Crystal	System	Method	Er displacement from the ideal lattice site, charge state +1 [Å]
anatase titania	substitutional Er impurity at the Ti site (Er(Ti))	HSE06	0.20